{"compound": "orthorhombic MgB2C2", "space_group": "Pnnm", "method": "HSE", "computed E_gap [eV]": 2.24}